Compound	Symmetry	Theory	Harmonic average of the effective mass of holes over crystal directions [m_e]
Hf4PdPt3Ge4	P-43m, cubic	OFR2	0.352
Ba2AgAuO4	C2/m, monoclinic	MS0	1.211